Simulation summary

* C4H16ClN8NpO6 [C2/c]: r2SCAN+rVV10 onset of opposite-spin states below the top of the valence band 1.60 eV, CBM offset between the two spin channels 0.18 eV
* I4SnSr4 [C2/m, monoclinic]: r2SCAN+rVV10 formation energy relative to the convex hull 0.0 meV/atom, cohesive energy of the solid 3.45 eV atom⁻¹, D_calc 4.27 g/cc, ΔE_f with SOC -1.547 eV atom⁻¹
* Pd12Ga3Al [P4/mmm]: r2SCAN meta-GGA average atomic basin volume of palladium from Bader analysis 15.9 Å^3, average atomic basin volume of gallium from Bader analysis 11.9 Å^3, average atomic basin volume of aluminum from Bader analysis 7.0 Å^3
* Cu3Ti8S16 [C2/m]: r2SCAN meta-GGA electron occupation of the 3d subshell per copper atom 9.6, DOS-weighted average of E − E_F over occupied Cu 3d states -2.75 eV, electron occupation of the 3d subshell per titanium atom 2.7, DOS-weighted average of E − E_F over occupied Ti 3d states -3.57 eV, electron occupation of the 3p subshell per sulfur atom 4.6, DOS-weighted average of E − E_F over occupied S 3p states -3.99 eV
* IrRhSi2Zn4 [P-6m2, hexagonal]: r2SCAN meta-GGA ε″ (interband, 0.5 eV) 10, ε″ (interband, 0.75 eV) 14, ε″ (interband, 1 eV) 8.6, ε″ (interband, 1.25 eV) 8.3, ε″ (interband, 1.5 eV) 8.5, ε″ (interband, 2 eV) 11
* K3AtBr2 [P-3m1]: HSE06 hybrid DFT theoretical minimum direct energy gap 4.05 eV, theoretical band gap with SOC 3.14 eV, theoretical lowest direct energy gap with spin–orbit effects 3.14 eV
* Co2SnZr2 [P4/mbm, tetragonal]: r2SCAN meta-GGA modulus of rigidity (G) 72.4 GPa, modulus of elasticity in tension 183 GPa, Poisson ratio (ν) 0.27, D_calc 7.99 g/cc, incompressibility K 131 GPa, Ranganathan–Ostoja-Starzewski anisotropy index 0.20
* neodymium oxytungstate [C2/c, monoclinic]: r2SCAN shifted to the HSE06 gap refractive index n_b at 589 nm 2.07, refractive index at 589 nm normal to the ab plane 2.10, index of refraction along a at a wavelength of 589 nm 2.15
* B3Cu2Ir4 [Amm2, orthorhombic]: r2SCAN meta-GGA reflection dip wavelength λ_dip 620 nm, reflectivity at the bottom of the spectral dip 46 %
* Mg4MnN8Ta3 [R-3m, rhombohedral]: r2SCAN meta-GGA mean atomic volume 10.4 Å³/atom
* Ag3IF3 [C2/m]: r2SCAN meta-GGA average atomic basin volume of silver from Bader analysis 18.3 Å^3, average atomic basin volume of iodine from Bader analysis 35.1 Å^3, average atomic basin volume of fluorine from Bader analysis 14.3 Å^3
* Cl4Ga [C2/m, monoclinic]: r2SCAN+rVV10 Cl–Cl nearest-neighbor distance 2.01 angstrom, distance between the nearest gallium and chlorine atoms 2.11 angstrom
* AlBiLa6 [P4/mmm, tetragonal]: r2SCAN meta-GGA bulk modulus K 41 GPa
* Se8SnZr4 [R-3m, rhombohedral]: r2SCAN+rVV10 Re(ε) at 633 nm 13, imaginary permittivity ε″ at 633 nm 7.6
* Ni4PdSc5 [P4/mmm, tetragonal]: r2SCAN meta-GGA E_f -0.55 eV atom⁻¹
* CaMg2Pd4Sn [R-3m, rhombohedral]: r2SCAN meta-GGA Fermi-level density of states g(E_F) in the presence of SOC 0.33 per eV per atom